Ir(111)-(2×2)-O (θ = 1/4, fcc sites), surface Ir atom (bonded to 9 Ir, and to N of the adsorbate; 1.1 Å below the adsorbate-free surface's top heavy atom) beside intact adsorbed N2, coverage = 0.98/nm2
functional: RPBE ΔSCF on r2SCAN+rVV10 geometries
iridium 4f7/2 electron binding energy below the Fermi level after calibration against a single experimental peak: 60.77 eV
Ir 4f7/2 binding energy shift relative to the substrate peak: -0.03 eV